Task: estimate the DD-PBE0 on HSE06 geometries result for the Ta<sub>Hf</sub>-Y<sub>Hf</sub> associate in HfO<sub>2</sub> (Pca2<sub>1</sub>) (charge +1, spin 1/2, about C1 symmetry, nucleus: Ta with 7 O at 1.92 to 2.25 Å, part of the defect, 4.84 Å from the atom with the most spin) (remark: transition-metal guests' couplings missed their lab check; the PAW potential made test molecules' isotropic parts too large; the electron may be partly the host's own; the isotropic part lacks core polarization).
Answer: isotropic hyperfine coupling constant of ¹⁸¹Ta 0.33 MHz

Task: estimate the r2SCAN+rVV10 result for the reaction Zr-O + HBr → Zr-Br + H-O of one molecule with one Zr-O bond in amorphous ZrO2 (at one 1.94 Å bond picked for a low transition state, with the attacked Zr bonded to 6 O, and the leaving O to 2 Zr at an angle of 150° to the bond) (remark: a learned potential made the glass; the molecule falls apart with no barrier; the attacked bond doesn't fully break).
Answer: calculated band gap E<sub>g</sub> of the simulation cell (Γ point, product) 3.71 eV

Q: What does harmonic transition-state theory on rev-vdW-DF2 give for the reaction Ru(dmpd)2* + O* → Ru(CH3C(CH2)CC(CH2)CH3)(dmpd)* + OH* on Ru(10-11) (dmpd: 2,4-dimethylpentadienyl) (remark: this method missed its lab check on barriers; close to its periodic image, so may depend on the cell's size)?
A: The common logarithm of the rate constant of the back reaction in s⁻¹ per site, at 300 °C and unit coverages is -20.9.

Task: estimate the PBEsol ΔSCF on r2SCAN+rVV10 geometries result for a Cl atom (bonded to Hf; one of 4 alike) of intact adsorbed HfCl4 on α-cristobalite-type SiO<sub>2</sub>(101) with a surface OCH<sub>3</sub> concentration of 4.9 × 10¹⁸ m⁻² (surface coverage 0.61 nm⁻²) (remark: its lab check passed, but had no case like this).
Answer: BE(Cl 2p3/2) relative to E<sub>vac</sub> of the surface prior to adsorption (single-line experimental calibration) 203.05 eV

Q: What does r2SCAN meta-GGA give for the point defect Cd<sub>Si</sub> in NiSi (Pnma)?
A: The partial charge on cadmium from Bader analysis is 0.31 e, the Cd site moment, m(Cd) is 0 Bohr magnetons, the relaxation volume is 7.9 Å3, the shortest cadmium-nickel distance is 2.48 Å and the shortest cadmium-silicon distance is 2.74 Å.

Q: What does r2SCAN meta-GGA give for F on O's site next to interstitial H in α-SnO (P4/nmm) (charge +2, C1 symmetry, local vibrational mode: the highest of 3, mainly a stretch of O-H) (remark: the neighbours' giving way would lower it by roughly 2%)?
A: The v = 0 → 1 transition wavenumber in this mode's one-dimensional anharmonic potential is 3073 cm⁻¹, the anharmonic first-overtone frequency is 5843 cm⁻¹, the anharmonic v = 0 → 1 transition wavenumber on deuteration (H → D) is 2294 cm⁻¹, the anharmonic isotopic frequency ratio ν_H/ν<sub>D</sub> is 1.339 and the relative frequency shift due to anharmonicity Δν<sub>anh</sub>/ν<sub>harm</sub> is -8.1 %.

Q: What does r2SCAN with semicore states give for an O atom (bonded to 3 In and 1 Zn at 2.02 to 2.41 Å) in non-crystalline In–Ga–Zn oxide with [In]:[Ga]:[Zn] = 3:1:1 (quenched, defect-free, sample ID 7) (remark: such values missed their lab check; a learned potential made the glass)?
A: The electric quadrupole coupling constant C_Q of the O-17 nucleus is 2.14 MHz.

Q: What does r2SCAN+rVV10 give for the etch step *AsH + HCl(g) → Cl (on 1 In) + *AsH-H (HCl splitting its H-Cl bond; once the site has reacted with 1 HCl) on uncovered In<sub>0.5</sub>Ga<sub>0.5</sub>As (110) crystal face (in-plane cell area of 1.46 nm²) (remark: not checked against measurements; the alloy is an ordered stand-in)?
A: The energy of adsorption before reaction (negative = favourable) is -0.81 eV and the energy of the product state with respect to the non-interacting reactants is -0.46 eV.

Q: What does HISS give for the point defect Co<sub>Ge</sub> in rutile GeO<sub>2</sub> (net magnetization 1 μB (q = 0), 0 μB (q = -1)) (remark: such barriers missed their lab check, and real ones can be far lower)?
A: The ΔE<sub>b</sub> for hole capture, q = -1 (classical, from potential energy curves along the configuration coordinate) is 0.12 eV and the Marcus hole-capture barrier, q = -1 is 0.11 eV.

Q: What does r2SCAN molecular dynamics give for the recoil ejection of SiBr from the surface of Si(111) with singly terminated top-layer atoms (5.2 per nm² carrying Br instead of H, any others keeping H) (kick along the outward normal to the group SiBr as a whole, which has 3 Si-Si bonds to the surface and whose Si lies 2.23 Å below the highest atom, 1.15 nm² cell at 0 K, one trajectory after a recoil of 16.42 eV, the departing fragment being the kicked atoms with any ligands that hung on them, less any that have broken away)?
A: The normal-component kinetic energy of the leaving fragment at 82.49 fs is 6.60 eV and the normal-component kinetic energy of the leaving fragment at 95.69 fs is 6.01 eV.

Q: What does optB88-vdW//rev-vdW-DF2 give for HCOOH* → HCOO* + H* on Ir(211) precovered with 9.1 CO/nm² (A = 1.09 nm²) (remark: the same calculation in rev-vdW-DF2 missed its lab check on clean surfaces' barriers)?
A: The forward activation barrier from the adsorbed reactant is 0.51 eV, the activation barrier for the back reaction starting from separately adsorbed products is 1.00 eV and the coverage-induced shift of the transition-state energy from its clean-surface value, both relative to the gas phase is 0.71 eV.

Q: What does r2SCAN+rVV10 give for the ligand transfer F* + GaCl3 → Cl* + GaFCl2, which hands Cl to a top Zn atom (originally bonded to 5 F) on ZnF<sub>2</sub> surface with (110) orientation (cell area 1.65 nm²) (remark: not checked against measurements)?
A: The adsorption energy of the reactant in the initial state, negative when bound is -2.16 eV and the ΔE<sub>rxn</sub> (separated reactants → separated products) is 0.10 eV.